orthorhombic strontium hafnate (space group Pnma), Sb dopant on a Hf site by the study of a defect in HSE06 (with r²SCAN's lattice and size correction) → HSE06 antimony donor ionization energy 1.54 eV, HSE06 acceptor ionisation energy of the defect, measured from the top of the valence band 4.32 eV, min(E_T − E_V, E_C − E_T) for the deepest defect level in HSE06 1.54 eV